At the RPBE-D3//r2SCAN+rVV10 level, HF adsorbed on bare amorphous InGaZnO4 (coverage 0.86 per nm², intact) (remark: not checked against measurements; one small patch, and a learned potential made the glass; at best metastable, as a reacted form is lower in r2SCAN+rVV10) shows an E_slab+ads − E_slab − E_ads,free of -0.64 eV. According to r²SCAN, O-site N in amorphous In-Zn mixed oxide ([In]:[Zn] = 1:1) (oxygen position formerly bound to zinc at 1.93, 1.95 and 2.18 Å and indium at 2.05 Å, Fermi level at the bottom of the conduction band, relative to half a molecule each of N2 and O2) (remark: a learned potential made the glass; not checked against measurements, and a related check on crystals missed; a single hole may be bound too weakly; one site in one model) has a defect formation energy E^f[X^q] for q = 0 of 4.63 eV. According to r2SCAN+rVV10, the etch step F2(g) → F (on a further Si and a further Si) + F (on the site's own Si), with the surface's Si-Si parted (the first reaction of F2 near the Si-Si back bond of (*Si)2SiF2; once the site has reacted with 1 HF) on silicon (100)-(2×1) with a single hydrogen on each dimer atom (simulation cell with a 1.18 nm² cross-section parallel to the surface) (remark: not checked against measurements) has an energy of the product relative to the separated reactants of -5.90 eV. At the transition-state theory on rev-vdW-DF2//r2SCAN+rVV10 level, tricarbonyl(1,3-cyclohexadiene)ruthenium adsorbed on a full inhibitor layer of bis(dimethylamino)dimethylsilane (bound by SiMe2(NMe2)2 → SiC6H17N2* + ½ H2; 1.9 per nm²) on bare Ru(0001) (1.57 nm² cell, gas at 10 Pa) (remark: not checked against measurements; it binds more strongly between the inhibitors; with estimated vibrations) shows a log10 of the fractional coverage of physisorbed or chemisorbed intact molecules in equilibrium with the gas at 250 °C, not counting reactions of -10.3. At the GGA-PBEsol level, C segregated at the Σ9 (114)[1-10] symmetric tilt grain boundary in fcc Ir (areal solute density 1/1.25 nm⁻²) (remark: the same calculation in r2SCAN missed its lab check) shows a minimum segregation energy over all sites, relative to an interstitial site in bulk Ir (negative if bound) of -1.65 eV. According to HSE06 on r2SCAN+rVV10 geometries, a free-standing (100) film of 6 cation layers cut from brookite (Pbca) TiO2 (indexed on a 9.2 × 5.4 × 5.1 Å cell, with 1 HF taken up on each face per 28 Å² cell) (remark: not checked against measurements; these methods wrongly put other TiO2 phases below rutile) has a formation energy from bulk rutile (P42/mnm) and free HF molecules at 0 K of -5.8 meV per cation and an energy of the parent bulk crystal relative to bulk rutile (P42/mnm) of -41.7 meV per cation. According to r2SCAN+rVV10, the reaction O-[C3H9Si]* + MoCl5 → O-MoCl4* + [C3H9Si]Cl at a full inhibitor layer of (dimethylamino)trimethylsilane (bound by SiMe3(NMe2) + H* → SiC3H9* + C2H7N; 2.7 per nm²) on native oxide of tungsten, modeled as amorphous WO3 with 4.1 OH per nm² (cell footprint 1.46 nm²) (remark: not checked against measurements; a surface atom is drawn up, over an unknown barrier; one patch of a glass that a learned potential made) has a reaction energy to the adsorbed products, relative to the separated reactants of 1.01 eV and an overall reaction energy, separated reactants to separated products of 1.09 eV. At the harmonic transition-state theory on optB88-vdW//rev-vdW-DF2 level, HCN* → CH* + N* on TiN(100) (N/Ti-terminated) (remark: the same calculation in rev-vdW-DF2 missed its lab check on barriers) shows a lg(k_fwd/s⁻¹) at 200 °C of -15.5, a lg(k_fwd/s⁻¹) at 300 °C of -10.6, a lg(k_fwd/s⁻¹) at 400 °C of -7.2, a log10 of the reverse rate coefficient in s⁻¹ per surface site at 300 °C, for unit coverages of the reacting species of 5.9 and a reactive sticking coefficient at 300 °C (log10) of -21.1. At the ωB97M-V//ωB97X-D3(BJ) level, gaseous As(NMe2)2⁺ (cation of: bis(dimethylamido)arsenic) shows a spin degeneracy of the electronic ground state of 1. At the harmonic transition-state theory on RPBE//rev-vdW-DF2 level, MoO2Cl(ads) → MoOCl(ads) + O(ads) on Si-terminated tetragonal MoSi2(112) (remark: the surface itself rearranges; the saddle has no imaginary mode on a rigid slab) shows a lg(k_fwd/s⁻¹) at 200 °C of 2.1, a lg(k_fwd/s⁻¹) at 300 °C of 4.0 and a lg(k_fwd/s⁻¹) at 400 °C of 5.2. According to ωB97M-V/SMD//B3LYP-D4, the seventh intermediate in the aqueous cleavage of the Si-N bond of Si(NH2)2(OH)-N(SiH3)2 (a cluster model of silicon nitride) by water (helped by H3PO4) (3 further explicit waters, etchant at 1 mol/L, associative path; at this point: adduct) has a Si-N Wiberg bond order (bond to the leaving group) of 0.54, a central Si atomic charge (IAO) of 1.74 e and a leaving-nitrogen IAO charge of -1.27 e. According to r2SCAN-D4//ωB97X-D3(BJ), the gas-phase dissociative electron attachment e⁻ + Co(CO)2(NO)(OH2) → Co(CO)2(OH2)⁻ (as loosely held pieces) + NO (remark: not checked against measurements; a ground state's spin is unsure) has a thermochemical threshold at 0 K of 1.60 eV.